Task: estimate the r²SCAN+rVV10 result for the band of the O-H stretch of weakly hydrogen-bonded OH bonded to Si (the lower in wavenumber of 2 such; 3 modes per cell) at the reacting site before the step O-SiMe3* + Al2Me6 → O-Al2Me5* + SiMe4 (earlier: SiMe3(NMe2) binds at O-H and loses NMe2 as HNMe2) on α-cristobalite SiO2(101) with 4.9 single silanols per nm² (1.6 nm² cell) (remark: such values missed their lab check in r2SCAN+rVV10; rough for a hydrogen-bonded group).
Answer: anharmonic vibrational frequency in the Morse approximation 3494 cm^-1